1. trigonal Hg3SSe2 (P31m, No. 157): DFT (PBEsol) modulus of rigidity (Hill average) 14.38 GPa, polycrystalline Young's modulus (Hill) 39.59 GPa, single-crystal elastic constant C11 74.05 GPa, single-crystal elastic constant C12 47.13 GPa, single-crystal elastic constant C13 38.73 GPa, single-crystal elastic constant C33 85.57 GPa
2. RbInO2 (R-3m): PBEsol+D3 modulus of rigidity (Hill average) 50.55 GPa, polycrystalline Young's modulus (Hill) 128.3 GPa, single-crystal elastic constant C11 172.9 GPa, single-crystal elastic constant C12 65.61 GPa, single-crystal elastic constant C13 46.80 GPa